Formula, Space group, Functional, Elastic Debye temperature [K]
Al2NP, P-4m2, PBE+D3(BJ), 648.6